Q: What does PBEsol ΔSCF on r2SCAN geometries give for Sr on Hf's site next to Ti on Hf's site in monoclinic HfO2 (P21/c) (charge -2, atom: Ti with 6 O at 1.77 to 2.19 Å, part of the defect) (remark: such values missed their lab check, which had only other elements)?
A: The core-level Ti 2p binding-energy shift (relative to Ti on Hf's site at charge 0) is -0.60 eV.